{"formula": "Zn₅Cu₄Hf", "sg": "No. 123", "xc": "DFT-r2SCAN", "nearest neighbours (Cu–Zn) [Å]": 2.53, "nearest neighbours (Hf–Zn) [Å]": 2.88}
{"formula": "Fr₆ICl₅", "sg": "No. 12", "xc": "r2SCAN+rVV10", "nearest neighbours (Fr–Cl) [Å]": 3.43, "nearest neighbours (Fr–I) [Å]": 3.78}
{"formula": "C2H2Cl2N2PbS2", "sg": "P212121", "xc": "r2SCAN+rVV10", "nearest neighbours (N–H) [Å]": 1.02, "nearest neighbours (C–H) [Å]": 1.08, "nearest neighbours (C–N) [Å]": 1.29, "nearest neighbours (C–S) [Å]": 1.68, "nearest neighbours (H–Cl) [Å]": 2.42, "nearest neighbours (Pb–Cl) [Å]": 2.86}
{"formula": "CaZrPt2Ga2", "sg": "P-3m1", "xc": "DFT-r2SCAN", "nearest neighbours (Pt–Ga) [Å]": 2.54, "nearest neighbours (Zr–Pt) [Å]": 2.89, "nearest neighbours (Ca–Ga) [Å]": 3.24}
{"formula": "Li2PdSb", "sg": "F-43m", "xc": "DFT-r2SCAN", "nearest neighbours (Li–Li) [Å]": 2.75, "nearest neighbours (Li–Pd) [Å]": 2.75, "nearest neighbours (Li–Sb) [Å]": 2.75}
{"formula": "UHgNaBr₆", "sg": "No. 163", "xc": "r2SCAN+rVV10", "nearest neighbours (U–Br) [Å]": 2.72, "nearest neighbours (Na–Br) [Å]": 2.95, "nearest neighbours (Hg–Br) [Å]": 3.23}
{"formula": "Ni₇Y₃B₂", "sg": "No. 166", "xc": "DFT-r2SCAN", "nearest neighbours (Ni–B) [Å]": 2.03, "nearest neighbours (Ni–Ni) [Å]": 2.50, "nearest neighbours (Y–Ni) [Å]": 2.90}
{"formula": "Ag4InGa", "sg": "C2/m", "xc": "DFT-r2SCAN", "nearest neighbours (Ag–Ga) [Å]": 2.72, "nearest neighbours (Ag–In) [Å]": 2.88}
{"formula": "GaCo", "sg": "No. 4", "xc": "DFT-r2SCAN", "nearest neighbours (Co–Ga) [Å]": 2.36}
{"formula": "RhMgGe₂", "sg": "No. 63", "xc": "DFT-r2SCAN", "nearest neighbours (Rh–Ge) [Å]": 2.55, "nearest neighbours (Mg–Rh) [Å]": 2.62}
{"formula": "Li3CoMnO5", "sg": "C2/m", "xc": "r2SCAN+U", "nearest neighbours (Mn–O) [Å]": 1.89, "nearest neighbours (Co–O) [Å]": 1.90, "nearest neighbours (Li–O) [Å]": 1.98}
{"formula": "N₂H₇VO₅P", "sg": "No. 4", "xc": "r2SCAN+U+rVV10", "nearest neighbours (N–H) [Å]": 1.02, "nearest neighbours (P–O) [Å]": 1.52, "nearest neighbours (V–O) [Å]": 1.60}
{"formula": "MoCuO₄", "sg": "No. 14", "xc": "r2SCAN+U", "nearest neighbours (Mo–O) [Å]": 1.71, "nearest neighbours (Cu–O) [Å]": 1.90}
{"formula": "Ba3Ni2P4", "sg": "C2/m", "xc": "DFT-r2SCAN", "nearest neighbours (P–P) [Å]": 2.22, "nearest neighbours (Ni–P) [Å]": 2.28, "nearest neighbours (Ba–P) [Å]": 3.14}
{"formula": "BiGd₃Pb₄O₁₄", "sg": "No. 166", "xc": "DFT-r2SCAN", "nearest neighbours (Pb–O) [Å]": 2.16, "nearest neighbours (Gd–O) [Å]": 2.32, "nearest neighbours (Bi–O) [Å]": 2.38}
{"formula": "Mo₁₆GdO₄₄", "sg": "No. 1", "xc": "r2SCAN+U", "nearest neighbours (Mo–O) [Å]": 1.74, "nearest neighbours (Gd–O) [Å]": 2.33}